First-principles data

formula, system, functional, remark, Al 2p3/2 chemical shift referenced to the aluminum atom bonded to 3 Cl in the free AlCl3 molecule [eV]
hydroxyl-covered (0001) face of alpha-Al2O3 bearing 15.3 bridged OH groups per square nanometre, "Al atom (in AlClHO; bonded to O and Cl, and to 3 O of the surface) of the adsorbed product of the step O-AlCl2* + H2O → O-AlCl(OH)* + HCl (earlier: AlCl3 monomer binds at O-H and loses Cl as HCl), θ = 0.73 nm⁻²", HSE06 ΔSCF on r²SCAN+rVV10 geometries, not checked against measurements; the product may have lower forms, -4.48